Simulation summary

[DFT-r2SCAN] tetragonal AcNbO4 [I41/a, no. 88]: mass per unit volume = 6.94 g/cm3, E_compound − E_competing phases = -105 meV atom⁻¹, atomisation energy per atom = 6.98 eV per atom